scalar-relativistic Hartree-Fock run on two-atom system of uncharged Cs and Tl in free space, energy: CM frame, scattering: classical, potential: repulsive part, state: lowest found (remark: not checked against measurements) finished: momentum-transfer cross section (at 100 eV) = 6.45 Å², momentum-transfer cross section (at 300 eV) = 4.11 Å², momentum-transfer cross section (at 1000 eV) = 2.39 Å², momentum-transfer cross section (at 3000 eV) = 1.32 Å²
RPBE//r2SCAN+rVV10 run on AlN(10-10), with one NH2 on each top Al and one H on each top N, after replacing 6.5 NH2 per nm² by Cl, reaction NH2(surface) + HCl(g) → Cl(surface) + NH3(g), 0.93 nm² cell (remark: not checked against measurements) finished: mean reaction energy (from zero up to this coverage) = -0.77 eV, mean reaction energy (from 4.3 per nm² up to this coverage) = -0.40 eV
HSE06-D3(BJ)//r2SCAN+rVV10 run on Si(100)-(2×1):F with one F on each dimer atom, etch step (*Si)2(*SiF)Si• + C2F6(g) → (*Si)2(*SiF)SiF + CF3(CF2)(g) (the dangling bond taking F from C2F6), lateral cell area of 1.18 nm² (remark: this method missed its lab check on barriers; semilocal DFT tends to lower or remove radicals' barriers) finished: activation barrier (from the adsorbed state) = 1.30 eV, transition-state energy (relative to the separated reactants) = 1.09 eV, reverse barrier (from the adsorbed products) = 1.54 eV, overall barrier (largest rise from any state to a later one, desorption included) = 1.30 eV
a mean-field microkinetic model on optB88-vdW//rev-vdW-DF2 (worse than guessing on published processes) run on thermal ALD of IrSi on Si-terminated IrSi(011) (axes b < a < c) from Ir(Me-amd)(CO)2, then SiH3N(CH3)2, doses: 10 Pa for 2 s then 100 Pa for 10 s, with 5 s purges, Me-amd: N,N'-dimethylacetamidinate (remark: this model missed its lab check; growth from the precursor alone may be false; the precursor already loosens a ligand as it lands; the model has no sink for the precursor's carbon, so any that stays limits growth; unlimited, CVD-like growth from an endless supply of gas, off the film's composition, with solid C favoured) finished: net Ir growth per cycle (300 °C) = 120 atoms/nm², net Si growth per cycle (300 °C) = 210 atoms/nm², net Ir growth per cycle (400 °C) = 13000 atoms/nm², net Si growth per cycle (400 °C) = 22000 atoms/nm²